First-principles data

Formula	Symmetry	Method	Volume per atom [Å^3/atom]
Ba2HgH6	I4/mmm	PBEsol	14.4
ordered GaSb₀.₇₅P₀.₂₅	P4̄3m, cubic	WC	26.8